First-principles data

r2SCAN+U predicts that V$_{3}$F$_{10}$ (space group No. 12) has a formation energy of -3.11 eV/atom.
r2SCAN gives TaV$_{3}$P$_{4}$ (space group No. 164) a formation energy of -0.89 eV/atom.
r2SCAN gives Y$_{2}$Pt$_{2}$In (space group No. 15) (spin polarisation off) a formation energy of -1.14 eV/atom.
r2SCAN+rVV10 predicts that NbSiO4 (space group I41/amd) has a formation energy of -2.86 eV/atom.
r2SCAN gives KCuZnF$_{6}$ (space group No. 166) a volume of 13.3 Å³/atom.
HSE06 gives potassium bromide (space group No. 221) a computed band gap of 5.32 eV. Experimentally, KBr (Fm-3m) has a band gap of 7.5 eV.
r2SCAN+rVV10 gives Hf$_{3}$Zr$_{2}$PtSb$_{3}$ (space group No. 193) a density of 11.41 g/cm³, a cohesive energy of 5.98 eV/atom and a states at Fermi level of 0.565 per eV per atom.
PBE predicts that MgMnSi$_{2}$N$_{4}$ (space group No. 7) has a volume of 10.8 Å³/atom.